Simulation summary

| compound | symmetry | case | method | remark | result |
|---|---|---|---|---|---|
| F adsorbed on clean Ag(100), coverage 3.0 nm⁻² | - | reaction 1/2 F2(g) → F(surface), 1.33 nm² cell | r²SCAN+rVV10 | this method missed its lab check | mean energy of reaction for building up this coverage from zero -3.04 eV; average reaction energy from 0.8 per nm² to this coverage -3.04 eV |
| a (110) superlattice of perovskite SrTiO3 and SrZrO3 | - | 2 and 2 cation planes in turn, stress-free, space group Pc | LDA | not checked against measurements | computed electronic band gap 2.7 eV |
| amorphous InGaO_x (In/Ga = 3/1) | - | In atom (bonded to 6 O; 3.91 Å from the defect) at an O vacancy (charge 0; the missing O was bonded to 3 In and 1 Ga; nearest metals In at 1.5 Å, In at 2.4 Å, Ga at 2.5 Å, In at 2.6 Å and In at 2.8 Å) | r²SCAN | not checked against measurements; a learned potential made the glass; it may ionize in a larger cell; includes a lasting rearrangement of the glass; with the core hole its sign may differ | initial-state ΔBE(In 1s) vs. the In mean in the defect-free film 0.17 eV; initial-state ΔBE(In 1s) vs. the same atom without the defect 0.03 eV |
| monoclinic HfO<sub>2</sub> | - | C replacing O complexed with Ta replacing Hf, charge -2, spin 1/2, on the O site with 4 Hf at a mean 2.20 Å, about C1 symmetry, nucleus: O with 2 Hf at 2.03 to 2.11 Å and 1 Ta at 2.08 Å, 2.08 Å from the atom with the most spin | HSE06 | - | ¹⁷O A-tensor eigenvalue of smallest magnitude -1.30 MHz; ¹⁷O principal hyperfine coupling constant (middle by magnitude) 6.99 MHz; ¹⁷O principal hyperfine coupling constant (largest in magnitude) 7.99 MHz; core spin-polarisation contribution to A<sub>iso</sub>(¹⁷O) 0.84 MHz |
| Ti<sub>5</sub>Si<sub>3</sub> | #193 | migration of the F interstitial, in the slowest direction, within the (001) plane | PBEsol + harmonic transition-state theory on rescaled r²SCAN geometries and vibrations | not checked against measurements | log10 diffusivity (m²/s, T = 100 °C) -62.9; log10 diffusivity (m²/s, T = 400 °C) -37.5; log10 diffusivity (m²/s, T = 800 °C) -25.6; diffusion E<sub>a</sub> (local Arrhenius slope, 400 °C) 4.24 eV; log₁₀[D₀/(m² s⁻¹)] at 400 °C -5.7 |
| initially bare hexagonal La2O3(0001), after adsorbing 5.8 HBr per nm² | - | 1.20 nm² cell | r²SCAN+rVV10 | a rebuilt layer, which a real surface needn't reach; from a provisional projection | mean ICOHP per Br-La bond, added Br with 3 La neighbors -2.24 eV; average covalent bond order ICOBI between Br and La for newly added Br bonded to 3 La 0.38 |
| clean anatase-TiO<sub>2</sub>(101) slab | - | C atom (in C4F6; bonded to 2 F and 2 C; one of 2 alike) of reacted hexafluorobutadiene (rearranged), coverage 0.86 per nm² | PBEsol ΔSCF on r²SCAN+rVV10 geometries | not checked against measurements; other products may be lower | C 1s XPS chemical shift referenced to the C atom bonded to C and 2 F in the free C<sub>4</sub>F<sub>6</sub> molecule 0.20 eV |
| bare (111)-oriented Al | - | band of the symmetric C-H stretch of CH3 bonded to N (2 modes per cell) at the reacting site before the step SiMe3* → SiMe2* + Me* (earlier: SiMe3(NMe2) dissociates at its bond to NMe2), 1.1 nm² cell | r²SCAN+rVV10 | such values missed their lab check in r2SCAN+rVV10 | lowest harmonic frequency in the band 2965 1/cm; max. harmonic freq. in the band 2970 1/cm |
| a-Ga<sub>2</sub>O<sub>3</sub> | - | reaction Ga-O + H2 → Ga-H + H-O of one molecule with one Ga-O bond, at one 1.84 Å bond picked as typical, with the attacked Ga bonded to 5 O, and the leaving O to 3 Ga at angles of 99° and 129° to the bond, at the transition state | r²SCAN+rVV10 | a learned potential made the glass; other bonds change too; reducing the cations instead may be far more favourable; the attacked bond doesn't fully break | ν<sub>imag</sub> (rest of the glass frozen) 855 1/cm; Ga–O distance (attacked atom to leaving atom) 2.37 angstrom; distance from the molecule-derived attacking H to the attacked Ga site 1.77 angstrom; interatomic distance between the reacting molecule's attacking H and the migrating H 0.99 angstrom; distance of the transferred hydrogen atom from the leaving oxygen atom 1.24 angstrom |
| bare β-Si3N4(10-10) | - | C atom (bonded to 2 H, C and Zn; C-C 1.52 Å, C-Zn 2.07 Å) of intact adsorbed ZnEt2, coverage 0.76 per nm² | PBEsol ΔSCF on r²SCAN+rVV10 geometries | not checked against measurements; at best metastable, as a reacted form is lower | C 1s binding energy shift referenced to C bonded to 2 H, C and Zn in gaseous diethylzinc -0.13 eV |
| cubic ZnS | - | diffusion of Zn-site Ga via Zn vacancies, path: the lowest for long-range travel, charge -1 | HSE06 | not checked against measurements | lowest eigenvalue of the saddle-point elastic dipole tensor relative to the orientation-averaged ground state (positive for lattice expansion) -6.1 eV; middle principal value of the elastic dipole difference between the transition state and the orientational average of the ground state, positive for expansion -3.7 eV; ΔP<sub>max</sub>, largest principal elastic dipole of the transition state after subtracting the orientation-averaged ground-state dipole (positive for dilatation of the crystal) 2.1 eV |
| one Cl atom on free-standing monolayer h-BN with an O-substituted single B vacancy (its 3 rim atoms replaced by O) | - | where it lands | r²SCAN+rVV10 | - | computed Γ-point energy gap E<sub>g</sub> in a supercell with 71 sheet atoms 1.00 eV |
| rutile SnO<sub>2</sub> | - | S replacing O, net spin 0 μB at charge +6 and 1 μB at charge +5, in a metastable form at charge +5 | DD-r²SCAN | it has rearranged away from the named sites; one charge is never the lowest (negative U); the same atoms are lower as another defect; an unsure charge correction; one vibration describes it poorly; such barriers missed their lab check, and real ones can be far lower | classical hole trapping barrier from configuration-coordinate potential energy curves, defect charge +5 before capture 0.10 eV |
| bare cubic TaN(100), distorted | - | surface N atom (bonded to 4 Ta, and to B of the adsorbate; 0.2 Å above the adsorbate-free surface's top heavy atom) beside intact adsorbed BCl3, coverage 0.65 per nm² | PBEsol ΔSCF on r²SCAN+rVV10 geometries | its lab check passed, but had no case like this; the thin slab distorts; the surface is metastable, as it has a lower form; the slab is probably too thin, so it may be 0.4 eV off; a bond of the surface opens | BE(N 1s) relative to the Fermi edge with single-line experimental calibration 398.40 eV; N 1s relative binding energy (substrate line set to zero) -0.23 eV |
| a-SiO<sub>2</sub> surface at a coverage of 4.1 OH/nm² | - | band of the antisymmetric Si-O stretch of O bonded to two Si (mixed with the Si-O stretch of OH bonded to Si; bend of OH bonded to Si; the lower in wavenumber of 2 such; 2 modes per cell) at the reacting site after the step O-H* + O-Si(nPr)Cl2* → (O)2Si(nPr)Cl* + HCl (earlier: Si(nPr)Cl3 binds at O-H and loses Cl as HCl), 1.5 nm² cell | PBEsol | not checked against measurements; one small patch, and a learned potential made the glass; the product may have lower forms | surface-normal component of the infrared intensity per cell 73 km/mol |
| Nb | #229 | in shear on (112) along [11-1], other stresses relaxed | r²SCAN | not checked against measurements; the structure may change to another form before the highest stress; in r2SCAN an instability sets in before the peak | γ<sub>eng</sub> at τ<sub>peak</sub> 42 % |